According to PBEsol, Li6CoMnN4 (I222) (+1.5% biaxial strain parallel to (001), zero out-of-plane strain) (remark: doubtful) has a nearest-neighbor distance averaged over all atoms of 1.971 Å, a minimum distance from Li to its nearest neighbors of 2.034 Å and a longest Li–X distance (X = first-shell neighbor) of 2.439 Å.

According to r2SCAN, AlSn (P3m1) has an average DOS within approximately ±0.2 eV of the Fermi level of 0.477 states/eV per atom.

At the r2SCAN level, MgTi2O4 (Fd-3m) shows an average DOS within approximately ±0.4 eV of the Fermi level of 0.437 states/eV per atom, a degree of spin polarisation around E_F of 77.34 % and a largest local magnetic moment (spin contribution) of 0.811 μ_B.

According to PBE+D3(BJ), ordered RuCl2.5Br0.5 (Amm2) ((001)-plane biaxial strain: +3%) has a longest Br–X distance (X = first-shell neighbor) of 2.486 Å and an ε_zz (z normal to the (001) plane) of -1.524 %.

At the r2SCAN level, KAsF6 (R-3) (remark: doubtful) shows a harmonic average of the effective mass of holes over crystal directions of 8.249 m_0.

At the PET-OMAD-S (machine-learned potential) level, rutile WO2 shows a lowest zone-centre optic mode frequency (negative when imaginary) of 143.1 cm-1.

At the LDA level, Y2InN3 (P-3m1) (remark: doubtful) shows a harmonic average of the effective mass of holes over crystal directions of 0.544 m_0.

At the HSE06 level, ordered Al0.5Ga0.5N (P3m1) shows a calculated bandgap energy of 4.01 eV.

At the PBE level, In3PAs2 (P3m1) shows a heat of formation of -0.25 eV per atom.

According to PBE+D3(BJ), K3Cl2Br (I4/mmm) (uniaxial [110] strain of +3%) has an energy difference ΔE with respect to the unstrained lattice of 3.382 meV/atom and a uniaxial tensile stress (negative in compression) of 1.036 GPa.

According to PBE, ordered Sn0.5Ge2.5N4 (F-43m) has a lattice parameter a of 8.469 Å, a theoretical density of 6.495 g/cm3 and a nearest-neighbor distance averaged over all atoms of 1.985 Å.

According to PBE, MgCu2O3 (Pmmn) (+3% biaxial strain parallel to (001), zero out-of-plane strain) has an average DOS within approximately ±0.4 eV of the Fermi level of 0.372 states/eV per atom.

According to r2SCAN, hcp Ir (P63/mmc) (pressure: 15 GPa) has a ΔV/V of -3.587 %.

At the Stillinger-Weber (force field) level, ordered Hg0.5Zn0.5Te (P3m1) (17% unlike-species pairs, P3m1 ordering) shows an energy measured from that of the P3m1 ordering with an unlike-pair fraction of 33% of 0.006 meV/atom.

According to PBEsol, HgCd7S6Te2 (P3m1) ((0001)-plane biaxial strain: -1%) has a lattice parameter a of 4.196 Å, a c lattice constant of 28.07 Å, a theoretical density of 5.568 g/cm3, a nearest-neighbor distance averaged over all atoms of 2.553 Å, a minimum distance from Cd to its nearest neighbors of 2.500 Å and a longest Cd–X distance (X = first-shell neighbor) of 2.815 Å.

When unstrained PdSi (B31, Pnma) is measured, the band gap is 0 eV (a metal, no gap). At the PBEsol level, MnP-type PdSi (Pnma) (+1.5% biaxial strain in the (010) plane) shows a calculated bandgap energy of 0.00 eV.

According to r2SCAN, HfTiO4 (R-3m) has an average volume per atom of 9.9 Å3/atom.

According to PBEsol, Ti4CrAlN2 (P-6m2) (uniaxial [0001] strain of +1%) has an average DOS within approximately ±0.2 eV of the Fermi level of 0.698 states/eV per atom, a degree of spin polarisation around E_F of -4.48 %, a largest local magnetic moment (spin contribution) of 2.169 μ_B, an energy difference ΔE with respect to the unstrained lattice of 1.060 meV/atom and a uniaxial tensile stress (negative in compression) of 2.764 GPa.

At the PBE+D3(BJ) level, SiSe2 (Ibam) (lattice parameters set to SiS2 values) shows a lowest zone-centre optic mode frequency (negative when imaginary) of 80.29 cm-1.

At the PET-OMat-S (machine-learned potential) level, YAl2Si2 (P-3m1) (uniaxial [1-100] strain of -1.2%) shows an energy difference ΔE with respect to the unstrained lattice of 0.830 meV/atom and a uniaxial tensile stress (negative in compression) of -1.118 GPa.

According to MACE-MPA-0 (machine-learned potential), Co2Ag (I4/mmm) ((001)-plane biaxial strain: -1.2%) has an energy difference ΔE with respect to the unstrained lattice of 0.889 meV/atom and an average in-plane stress (tensile positive) of -0.864 GPa.

In experiments on unstrained PbS (cubic, Fm-3m), the band gap is 0.41 eV (298 K). According to PBEsol, galena (PbS) (uniaxial [001] strain of -1.5%) has a calculated bandgap energy of 0.15 eV.

At the PBE level, ordered Ge0.125Si0.875 (P-43m) (ε = +2% along [111], all other strain components zero) (remark: without LO-TO splitting) shows a top zone-centre optical mode of 483 cm-1.

According to PET-OMat-S (machine-learned potential), Ba2SrSi6 (P-3m1) has a heat of formation of -0.34 eV per atom.